Calculated properties

tetragonal HfNiGe (hafnium nickel germanide) (P4/nmm) by r²SCAN -> theoretical density 11.19 g/cc, nearest-neighbor distance averaged over all atoms 2.541 Å, length of lattice vector a 3.806 Å, unit cell dimension c 6.344 Å, mean bond length between the Hf site and its 13 nearest neighbours 2.996 Å
orthorhombic ordered ZrI₂.₅Br₀.₅ (Amm2) by r2SCAN+D3(BJ) -> theoretical density 4.932 g/cc, nearest-neighbor distance averaged over all atoms 2.832 Å, length of lattice vector a 6.532 Å, length of lattice vector b 12.79 Å, unit cell dimension c 7.230 Å, mean bond length between the Br site and its 2 nearest neighbours 2.694 Å
orthorhombic Pb₂SnZr₃O₉ (lead tin zirconium oxide) (Cmmm) by r²SCAN -> theoretical density 7.315 g/cc, nearest-neighbor distance averaged over all atoms 2.202 Å, length of lattice vector a 5.891 Å, length of lattice vector b 17.68 Å, unit cell dimension c 4.144 Å, mean bond length between the Zr site and its 6 nearest neighbours 2.083 Å
SnSiC3 (R3m) by r2SCAN+rVV10 -> theoretical density 5.088 g/cc, nearest-neighbor distance averaged over all atoms 1.819 Å, length of lattice vector a 2.967 Å, unit cell dimension c 46.97 Å, mean first-shell distance at the Sn site 2.115 Å
rhombohedral Al₄CdP₄Te (R3m) by HSE -> theoretical density 3.452 g/cc, nearest-neighbor distance averaged over all atoms 2.419 Å, length of lattice vector a 3.957 Å, unit cell dimension c 50.22 Å, mean bond length between the Te site and its 4 nearest neighbours 2.726 Å
orthorhombic zirconium monosilicide (Cmmm) by r²SCAN -> theoretical density 5.418 g/cc, nearest-neighbor distance averaged over all atoms 2.729 Å, length of lattice vector a 3.920 Å, length of lattice vector b 4.913 Å, unit cell dimension c 3.798 Å, mean bond length between the Zr site and its 12 nearest neighbours 2.992 Å [expt.: ZrSi (B27 orthorhombic, Pnma): density 5.56 g/cm³]
tetragonal Ir₃CoLa₂B₄C₂ (P4₂/mcm) by r²SCAN -> theoretical density 10.63 g/cc, nearest-neighbor distance averaged over all atoms 1.941 Å, length of lattice vector a 5.419 Å, unit cell dimension c 10.44 Å
PtGe (P63/mmc) by r²SCAN -> theoretical density 12.97 g/cc, nearest-neighbor distance averaged over all atoms 2.590 Å, length of lattice vector a 3.834 Å, unit cell dimension c 5.384 Å, mean bond length between the Pt site and its 8 nearest neighbours 2.616 Å
tetragonal CdCuTiSe₄ (cadmium copper titanium selenide) (I-4) by r²SCAN -> theoretical density 4.902 g/cc, nearest-neighbor distance averaged over all atoms 2.436 Å, length of lattice vector a 5.626 Å, unit cell dimension c 11.55 Å, mean bond length between the Cu site and its 4 nearest neighbours 2.406 Å
rhombohedral In₃GaAl₃Sb₇ (indium gallium aluminum antimonide) (R3m) by HSE -> theoretical density 5.048 g/cc, nearest-neighbor distance averaged over all atoms 2.707 Å, length of lattice vector a 4.473 Å, unit cell dimension c 76.74 Å, mean bond length between the Sb site and its 4 nearest neighbours 2.741 Å
trigonal intermetallic Ti₃MoCo₂ (P-3m1) by r²SCAN -> theoretical density 7.184 g/cc, nearest-neighbor distance averaged over all atoms 2.572 Å, length of lattice vector a 4.268 Å, unit cell dimension c 5.237 Å, mean bond length between the Co site and its 14 nearest neighbours 2.782 Å
MnNi5Ag6 (Immm) by GGA-PBEsol -> theoretical density 10.03 g/cc, nearest-neighbor distance averaged over all atoms 2.648 Å, length of lattice vector a 3.838 Å, length of lattice vector b 7.496 Å, unit cell dimension c 11.46 Å, mean bond length between the Ag site and its 12 nearest neighbours 2.690 Å